{"compound": "GeSi5", "space_group": "C2", "system": "neutral Si vacancy (site 5 of 6), 48-atom cell, Ge-rich", "method": "HSE06 hybrid DFT", "remark": "doubtful: it includes the strain energy of another functional's geometry", "E_form [eV]": 3.99}
{"compound": "chalcopyrite cadmium silicon arsenide", "method": "HSE06 hybrid DFT", "bulk modulus [GPa]": 70}